Simulation summary

A neutral chromium-site vacancy in tetragonal Sr₂FeCrAsO₃ (P4/nmm, No. 129) (Cr-rich) was studied in r²SCAN, where its formation enthalpy equals 4.3 eV. A neutral W vacancy in WRu3 (P-6m2) (W-rich) was studied in r²SCAN, where its formation enthalpy equals 2.1 eV. A neutral oxygen-site vacancy in epsilon-titanium monoxide (O-rich) was studied in r2SCAN+U, where its formation enthalpy equals 6.1 eV. A neutral oxygen-site vacancy in orthorhombic InSb(P₂O₇)₂ (Pna2₁, No. 33) (site 4a at 0.24 0.33 0.5, O-rich) was studied in r²SCAN, where its formation enthalpy equals 3.6 eV. A neutral tellurium-site vacancy in tetragonal In₂TeS₄ (I4/m, No. 87) (Te-rich) was studied in r2SCAN+rVV10, where its formation enthalpy equals 1.9 eV. A neutral oxygen-site vacancy in orthorhombic MgVO₃ (Cmcm, No. 63) (site 4c at 0 0.27 0.25, O-rich) was studied in r2SCAN+U, where its formation enthalpy equals 5.8 eV. Within r²SCAN, a neutral strontium-site vacancy in orthorhombic SrPd (Cmcm, No. 63) (Sr-rich) is found to have a formation enthalpy of 3.2 eV. Within r2SCAN+U, a neutral lanthanum-site vacancy in monazite lanthanum chromate(V) (La-rich) is found to have a formation enthalpy of 9.8 eV. Within r²SCAN, a neutral ruthenium-site vacancy in rhombohedral SrRu₂O₈ (R3̄, No. 148) (Ru-rich) is found to have a formation enthalpy of 4.4 eV. A neutral Te vacancy in In2TeSe (P-6m2) (Te-rich) was studied in r2SCAN+rVV10, where its formation enthalpy equals 1.9 eV. Within r²SCAN, a neutral B vacancy in Ti3B4 (Immm) (site 4i at 0 0 0.44, B-rich) is found to have a formation enthalpy of 3.7 eV. A neutral oxygen-site vacancy in tetragonal BaNd₂Mn₂O₇ (I4/mmm, No. 139) (site 2b at 0 0 0.5, O-rich) was studied in r2SCAN+U, where its formation enthalpy equals 3.8 eV. Within r²SCAN, a neutral N vacancy in Ba6In5N (R-3c) (N-rich) is found to have a formation enthalpy of 2.0 eV. A neutral selenium-site vacancy in monoclinic Ag₃BiSe₄ (C2/m, No. 12) (site 4h at 0 0.24 0.5, Se-rich) was studied in r²SCAN, where its formation enthalpy equals 0.9 eV. Within r²SCAN, a neutral tin-site vacancy in hexagonal Zr₅Sn₃ (P6₃/mcm, No. 193) (Sn-rich) is found to have a formation enthalpy of 4.0 eV. A neutral palladium-site vacancy in orthorhombic SrMgPd (Pnma, No. 62) (Pd-rich) was studied in r²SCAN, where its formation enthalpy equals 1.8 eV. Within r²SCAN, a neutral oxygen-site vacancy in paratellurite (tellurium dioxide) (O-rich) is found to have a formation enthalpy of 2.7 eV. Within r2SCAN+rVV10, a neutral sulfur-site vacancy in triclinic ordered GeSe₀.₂₅S₀.₇₅ (P1̄, No. 2) (site 2i at 0.19 0.21 0.66, S-rich) is found to have a formation enthalpy of 2.5 eV. Within r²SCAN, a neutral boron-site vacancy in orthorhombic ThMoB₄ (Cmmm, No. 65) (site 4h at 0.13 0 0.5, B-rich) is found to have a formation enthalpy of 2.6 eV. A neutral strontium-site vacancy in rhombohedral Sr₇Nb₆O₂₁ (R3̄, No. 148) (site 3a at 0 0 0, Sr-rich) was studied in r²SCAN, where its formation enthalpy equals 3.0 eV. A neutral cobalt-site vacancy in tetragonal ordered CoGa₀.₅Al₀.₅ (P4/mmm, No. 123) (Co-rich) was studied in r²SCAN, where its formation enthalpy equals 0.7 eV. A neutral oxygen-site vacancy in triclinic Y₂Cu(SO₄)₂(TeO₃)₂ (P1̄, No. 2) (site 2i at 0.14 0.74 0.94, O-rich) was studied in r²SCAN, where its formation enthalpy equals 2.6 eV. A neutral K vacancy in Cs4KLiFe2F12 (R-3m) (K-rich) was studied in r2SCAN+U, where its formation enthalpy equals 6.1 eV. Within r²SCAN, a neutral magnesium-site vacancy in wolframite-type magnesium molybdate (Mg-rich) is found to have a formation enthalpy of 9.6 eV. A neutral holmium-site vacancy in tetragonal HoPd₂Ge₂ (I4/mmm, No. 139) (Ho-rich) was studied in r²SCAN, where its formation enthalpy equals 4.1 eV. Within r2SCAN+U, a neutral iron-site vacancy in orthorhombic Ba₂FeF₆ (Cmce, No. 64) (Fe-rich) (remark: Another defect let the crystal relax to a form that is 7 meV per atom lower, so the crystal is unstable at 0 K, and these numbers are for the undistorted form) is found to have a formation enthalpy of 1.4 eV. A neutral As vacancy in Be2Ge2As3P (C2) (site 4c at 0.25 0.24 0.22, As-rich) was studied in r²SCAN, where its formation enthalpy equals 2.6 eV. A neutral C vacancy in Mg2C (Fm-3m) (C-rich) was studied in r²SCAN, where its formation enthalpy equals 2.1 eV. A neutral ruthenium-site vacancy in cubic SrRu₄Sb₁₂ (Im3̄, No. 204) (Ru-rich) was studied in r²SCAN, where its formation enthalpy equals 1.8 eV. A neutral lithium-site vacancy in cubic Li₂RhGa (F4̄3m, No. 216) (site 4a at 0 0 0, Li-rich) was studied in r²SCAN, where its formation enthalpy equals 1.1 eV. Within r²SCAN, a neutral sulfur-site vacancy in monoclinic Cu₂SiS₃ (site 4a at 0.37 0.42 0.12, S-rich) is found to have a formation enthalpy of 2.4 eV. A neutral silicon-site vacancy in tetragonal HfCo₂Si₂ (I4/mmm, No. 139) (Si-rich) was studied in r²SCAN, where its formation enthalpy equals 3.5 eV.